First-principles data

Calculations on an O atom (bonded to 1 In and 2 Ga; 2.97 Å from the defect) at an O vacancy (charge +2; the missing O was bonded to 2 Ga and 1 Zn; nearest metals Zn at 1.7 Å, Ga at 2.6 Å, Ga at 2.8 Å, Ga at 3.6 Å and Ga at 3.7 Å) in InGaZnO4 in a low-density amorphous state at 5.24 g/cm³ with LAK on r²SCAN geometries (remark: such values missed their lab check; a learned potential made the glass; includes a lasting rearrangement of the glass) yield a NQCC C_Q for ¹⁷O of 5.51 MHz.